DFT results

According to r2SCAN, tetragonal MgCs3H5 (No. 140) has a strongest infrared line of 541 cm-1, a strongest infrared line's intensity of 5113 km/mol, a total infrared intensity of 13518 km/mol and a highest polar longitudinal frequency of 1266 cm-1.